AsH3/NiSi(010) adsorption system, bare substrate, Pnma axes with b < a and b < c, coverage 0.89 per nm², reacted: split into AsH (on Ni and Si) and 2 × H (on Si), 2 As-H bonds opened | RPBE (remark: not checked against measurements; the thin slab distorts; the surface is metastable, as it has a lower form; other products may be lower) | ΔE_ads, reactive, from the gas phase (exothermic < 0) -1.85 eV
HfCp(NMe2)3 adsorbed on α-quartz SiO2(0001) with 9.7 geminal silanols per nm², coverage 0.70 per nm², reacted: HfC11H25N3 (with H2 from the surface, on O) | r2SCAN+rVV10 (remark: this method missed its lab check; other products may be lower) | ΔE_ads, reactive, from the gas phase (exothermic < 0) -2.13 eV
hydroxylated bixbyite Y2O3(111) (3.1 bridging OH per nm²) with adsorbed TaCl5, coverage 0.52 per nm², reacted: split into TaCl4 (on O and Y) and Cl (on Y), 1 Ta-Cl bond opened | r2SCAN+rVV10 (remark: not checked against measurements; other products may be lower) | ΔE_ads, reactive, from the gas phase (exothermic < 0) -4.62 eV
HfF4 adsorbed on TiN(111), with a full layer of O in the places of the next N, coverage 1.08 per nm², reacted: split into HfF3 (on O and Ti) and F (on Ti), 1 Hf-F bond opened | rev-vdW-DF2 (remark: not checked against measurements; an idealized termination; other products may be lower) | ΔE_ads, reactive, from the gas phase (exothermic < 0) -1.38 eV
PCl3/Si(100)-(2×1) with OH and H on opposite ends of each dimer and every OH on the same side of the row, coverage 0.85 per nm², reacted: split into PCl2 (on Si) and Cl (on Si), 1 P-Cl bond opened | rev-vdW-DF2//r2SCAN+rVV10 (remark: not checked against measurements; other products may be lower) | ΔE_ads, reactive, from the gas phase (exothermic < 0) -1.05 eV
NF3 on an a-Si3N4 slab with 4.3 NH2 and 4.3 NH per nm², coverage 0.86 per nm², reacted: split into N2 (with N from the surface, unbound), 2 × F (on Si) and HF (with H from the surface, unbound), 3 F-N bonds opened | RPBE-D3//r2SCAN+rVV10 (remark: not checked against measurements; one small patch, and a learned potential made the glass; the surface is metastable, as it has a lower form; other products may be lower) | ΔE_ads, reactive, from the gas phase (exothermic < 0) -7.96 eV
NH adsorbed on bare Ge(100), with buckled dimers (p(2×2)), coverage 0.78 per nm², reacted: its N on 2 Ge, inserted into a surface bond, and in the surface 1 Ge-Ge bond opened | rev-vdW-DF2//r2SCAN+rVV10 (remark: the same calculation in r2SCAN+rVV10 missed its lab check; other products may be lower) | ΔE_ads, reactive, from the gas phase (exothermic < 0) -4.03 eV
NMe3 adsorbed on Co(0001), with a full layer of H in fcc hollows, coverage 1.19 per nm², reacted: C3H10N (with H from the surface, unbound) | r2SCAN+rVV10 (remark: not checked against measurements; other products may be lower) | ΔE_ads, reactive, from the gas phase (exothermic < 0) -0.66 eV
Ru(acac)3 adsorbed on bare Mo(110), coverage 0.65 per nm², reacted: split into RuC10H14O4 (on Mo) and C5H7O2 (on Mo), 2 Ru-O bonds opened | r2SCAN+rVV10 (remark: this method missed its lab check; other products may be lower) | ΔE_ads, reactive, from the gas phase (exothermic < 0) -7.21 eV
SiCl4 adsorbed on the hydroxylated (10-10) surface of wurtzite ZnO carrying 3.0 terminal OH, 3.0 bridging OH and 3.0 H2O per nm², coverage 0.75 per nm², reacted: split into SiOHCl3 (with OH from the surface, unbound) and Cl (on Zn), 1 Si-Cl bond opened | HSE06-D3//r2SCAN+rVV10 (remark: not checked against measurements; other products may be lower) | ΔE_ads, reactive, from the gas phase (exothermic < 0) -1.82 eV
Ta(NMe2)5 adsorbed on bare amorphous InGaZnO4, coverage 0.86 per nm², reacted: split into TaC8H24N4 (on Ga and O) and C2H6N (on Ga), 1 Ta-N bond opened | ωB97M-V//r2SCAN+rVV10 (remark: not checked against measurements; one small patch, and a learned potential made the glass; other products may be lower) | ΔE_ads, reactive, from the gas phase (exothermic < 0) -3.95 eV
AlMe adsorbed on hydroxylated α-Al2O3(0001), with 15.3 bridging OH per nm², coverage 0.73 per nm², reacted: AlCH4 (with H from the surface, on O) | rev-vdW-DF2//r2SCAN+rVV10 (remark: not checked against measurements; other products may be lower) | ΔE_ads, reactive, from the gas phase (exothermic < 0) -3.61 eV
clean c-TaN(100) substrate, distorted, after SiHCl3 adsorption, coverage 0.65 per nm², reacted: split into SiHCl2 (on Ta) and Cl (on Ta), 1 Si-Cl bond opened | vdW-DF2 (remark: the same calculation in r2SCAN+rVV10 missed its lab check; the thin slab distorts; the surface is metastable, as it has a lower form; other products may be lower) | ΔE_ads, reactive, from the gas phase (exothermic < 0) -2.91 eV
ZnEt2 adsorbed on bare Cu2O(111), coverage 0.81 per nm², reacted: split into ZnC2H5 (on Cu and O) and C2H5O (with O from the surface, unbound), 1 Zn-C bond opened | RPBE-D3//r2SCAN+rVV10 (remark: not checked against measurements; other products may be lower) | ΔE_ads, reactive, from the gas phase (exothermic < 0) -2.66 eV
Cl2 adsorbed on bare β-Ga2O3(010), coverage 0.73 per nm², reacted: split into Cl (on O) and Cl (on Ga), 1 Cl-Cl bond opened | RPBE-D3//r2SCAN+rVV10 (remark: not checked against measurements; the surface is metastable, as it has a lower form; other products may be lower) | ΔE_ads, reactive, from the gas phase (exothermic < 0) -1.42 eV
acetic acid adsorbed on bare rutile TiO2(110), coverage 0.87 per nm², reacted: split into C2H3O2 (on Ti) and H (on O), 1 O-H bond opened | ωB97M-V//r2SCAN+rVV10 (remark: depends on the slab's thickness; other products may be lower) | ΔE_ads, reactive, from the gas phase (exothermic < 0) -2.37 eV